| Crystal | Space group | System | Theory | Remark | Result |
|---|---|---|---|---|---|
| ordered Hf0.5Zr0.5O2 | No. 7 | W-La pair (W_Hf–La_Zr), polar orthorhombic phase, Hf and Zr in alternate (001) planes, charge -2, spin 3/2, about C1 symmetry, nucleus: O with 1 Hf at 2.03 Å and 2 Zr at 2.04 to 2.15 Å, 2.85 Å from the atom with the most spin | r2SCAN on HSE06 geometries | in a test radical the isotropic part was over 25% off the all-electron value | ¹⁷O A_iso -10.6 MHz; anisotropic ¹⁷O hyperfine coupling constant b (A∥ = a + 2b) -1.03 MHz |
| MgAl2O4 spinel | Fd-3m | Ru on Mg's site | r2SCAN with HSE06 band edges | less sure for a partly filled d or f shell; a charge may not be stable; the host's gap may be too narrow | (-1/-2) CTL above the VBM 7.15 eV; (-1/-2) CTL below the CBM 0.04 eV |
| indium phosphide (InP) | - | P-Mg pair (P_In–Mg_In), charge -1, atom: Mg with 4 P at 2.49 to 2.59 Å, part of the defect | DFT (r2SCAN) | - | QTAIM atomic charge of Mg in the ground state 1.55 e |
| germanium (100) (clean p(2×2) asymmetric-dimer starting surface, HCl uptake 3.1 nm⁻²) | - | recoil ejection of H from the surface, H knocked outward at 0° to the surface normal, starting 0.52 Å below the highest atom, 1 H-Ge bond to the substrate, 1.28 nm² supercell at 0 K | DFT (r2SCAN) | Bader's method divides the host's own bonds unreliably | mean Bader charge ⟨q_Ge⟩ of its bonding partners before the recoil 0.31 e |
| adsorbed MoO2F2 on Mo(110) with preadsorbed NH at 10.7 per nm² | - | 1.12 nm² of surface per periodic cell | rev-vdW-DF2 | this method missed its lab check on clean surfaces; the layer rearranges into a higher form than its reference, and a lower one may exist | energy of adsorption (negative = exothermic) -2.74 eV |
| uncovered Rh(111) surface | - | reaction RuCp2 → Ru(C5H5)* + C5H5* (dissociative adsorption), cell cross-section 0.99 nm² parallel to the surface | r2SCAN+rVV10 | r2SCAN+rVV10's magnetism here may be an artefact | ZPE(adsorbed state before reaction) − ZPE(separated reactants) -0.07 eV |
| amorphous phase of In-Ga-Zn-O with 1:3:6 cation stoichiometry | - | O atom (bonded to 1 Ga and 3 Zn; 2.64 Å from the defect) at an O vacancy holding two H (charge +2; as one H on metal and a hydroxyl; the missing O was bonded to 1 Ga and 3 Zn; nearest metals Ga at 1.6 Å, Zn at 2.1 Å, Zn at 2.1 Å, Zn at 2.6 Å and In at 3.4 Å) | HSE06 on r2SCAN geometries | such values missed their lab check; a learned potential made the glass; the sign means little, as η is near 1 | NQCC C_Q for ¹⁷O 2.84 MHz |
| polar orthorhombic hafnia | No. 29 | Al-Al pair (Al_Hf–Al_Hf), charge -1, spin 1/2, about C1 symmetry, nucleus: O with 1 Al at 2.03 Å, 2 Hf at 2.05 to 2.16 Å and 1 O at 2.23 Å, 2.23 Å from the atom with the most spin | hybrid DFT (HSE06) | this charge is never the stable one; the electron may be partly the host's own | oxygen-17 hyperfine interaction tensor eigenvalue closest to zero -22.8 MHz; ¹⁷O principal hyperfine coupling constant (middle by magnitude) -23.7 MHz; ¹⁷O principal hyperfine coupling constant (largest in magnitude) -141 MHz; core contribution to the ¹⁷O Fermi contact term 33.1 MHz |